Calculated properties

Q: What does PBEsol give for Co2Ga2Ge in P-3m1?
A: The electronic DOS in a window of about ±0.2 eV centered on the Fermi energy is 0.655 states/eV per atom, the Voigt–Reuss–Hill shear modulus is 79.88 GPa, the aggregate Young's modulus Y (VRH) is 206.1 GPa, the C11 is 269.1 GPa, the C12 is 123.0 GPa and the C13 is 95.36 GPa.